{"compound": "ZrSn3Se3S5", "space_group": "P1, No. 1", "method": "DFT-HSE06", "remark": "doubtful: it includes the strain energy of another functional's geometry", "mixing energy relative to ZrSn3Se8 and ZrSn3S8 in the P-3m1 structure [meV atom⁻¹]": 8.439}